Simulation summary

H-covered (0001) surface of AlN, reaction GaCH3(g) + H* → GaH(CH3)* (insertion in a surface bond) at a surface Al atom, H on three top atoms in four, 1.00 nm² cell; transition-state theory on rev-vdW-DF2//r²SCAN+rVV10 (remark: not checked against measurements; the saddle may be that of another motion); log10 of the rate of crossing the barrier in s⁻¹ (from the gas at 1 Torr, per free site, 1600 °C) 4.4; log10 of the rate constant of crossing the barrier in s⁻¹ (from the adsorbed state, 1100 °C) 7.7; log10 of the rate constant of crossing the barrier in s⁻¹ (from the adsorbed state, 1350 °C) 8.5; log10 of the rate constant of crossing the barrier in s⁻¹ (from the adsorbed state, 1600 °C) 9.1